{"compound": "Cu2GaScS4", "space_group": "I-4", "method": "MACE-MPA-0 (machine-learned potential)", "lowest zone-center optical phonon frequency (negative if imaginary) [1/cm]": 70.64}
{"compound": "Hf2NbGa", "space_group": "Cmcm", "method": "PET-OMat-S (machine-learned potential)", "lowest zone-center optical phonon frequency (negative if imaginary) [1/cm]": 67.12}
{"compound": "Au3Ni5", "space_group": "I-4m2", "method": "DFT (PBEsol)", "lowest zone-center optical phonon frequency (negative if imaginary) [1/cm]": 81.99}
{"compound": "Li2RhGa", "space_group": "F-43m", "system": "-2.4% biaxial strain in the (001) plane", "method": "N12", "lowest zone-center optical phonon frequency (negative if imaginary) [1/cm]": 200.1}
{"compound": "MnCu3Te2Se2", "space_group": "Cmm2", "method": "DFT (PBEsol)", "lowest zone-center optical phonon frequency (negative if imaginary) [1/cm]": 57.48}
{"compound": "LiCd2GaS4", "space_group": "I-4", "method": "MACE-MPA-0 (machine-learned potential)", "lowest zone-center optical phonon frequency (negative if imaginary) [1/cm]": 62.21}
{"compound": "Ir3Co2", "space_group": "Cmmm", "method": "PET-OMat-S (machine-learned potential)", "lowest zone-center optical phonon frequency (negative if imaginary) [1/cm]": 99.14}
{"compound": "Ga3Sn2", "space_group": "R-3m", "method": "MACE-MPA-0 (machine-learned potential)", "lowest zone-center optical phonon frequency (negative if imaginary) [1/cm]": 63.94}
{"compound": "Sr2LiAuO4", "space_group": "P4/mmm", "method": "DFT (PBEsol)", "lowest zone-center optical phonon frequency (negative if imaginary) [1/cm]": 100.6}
{"compound": "V10Ru", "space_group": "C2/m", "method": "MACE-MPA-0 (machine-learned potential)", "lowest zone-center optical phonon frequency (negative if imaginary) [1/cm]": 159.7}
{"compound": "Hf2ZrMoN2", "space_group": "Amm2", "method": "PET-OMat-S (machine-learned potential)", "lowest zone-center optical phonon frequency (negative if imaginary) [1/cm]": -32.01}
{"compound": "UFe3B2", "space_group": "P6/mmm", "system": "+3% biaxial strain in the (0001) plane", "method": "CHGNet 0.3.0 (machine-learned potential)", "lowest zone-center optical phonon frequency (negative if imaginary) [1/cm]": 60.91}